Simulation summary

| crystal | symmetry | method | remark | ω_max(Γ) [cm-1] |
|---|---|---|---|---|
| BiSb3Te6 | Pm | PET-MAD-S 1.6+D3(BJ) (machine-learned potential) | without LO-TO splitting | 175 |
| CoCuSi2 | Pmc21 | SevenNet-0 (machine-learned potential) | doubtful: it relaxed to a cell whose proportions differ from the given one's by over 8%; without LO-TO splitting | 371 |
| In4AlP3As2 | R3m | LDA | without LO-TO splitting | 377 |
| ZrTiNiSi3 | Amm2 | PET-OMat-S (machine-learned potential) | without LO-TO splitting | 395 |
| Fe2CoNi | I-4m2 | MEAM (force field) | without LO-TO splitting | 289 |
| YScN2 | P4/mmm | SevenNet-0+D3(BJ) (machine-learned potential) | without LO-TO splitting | 507 |
| MnBi2Se2Te2 | R-3m | PET-OMat-S+D3(BJ) (machine-learned potential) | without LO-TO splitting | 162 |
| B4N2PAs | P3m1 | SevenNet-0 (machine-learned potential) | doubtful: it relaxed to a cell whose proportions differ from the given one's by over 8%; without LO-TO splitting | 1073 |
| Ni2GeSi | P2_1/m | PET-OMat-S (machine-learned potential) | without LO-TO splitting | 374 |
| TiSnS2Se2 | C2/m | LDA | without LO-TO splitting | 329 |
| La2NiSnO6 | P2_1/c | CHGNet 0.3.0 (machine-learned potential) | without LO-TO splitting | 575 |
| Co4HfZrSi4 | C2/m | PET-OMat-S (machine-learned potential) | without LO-TO splitting | 498 |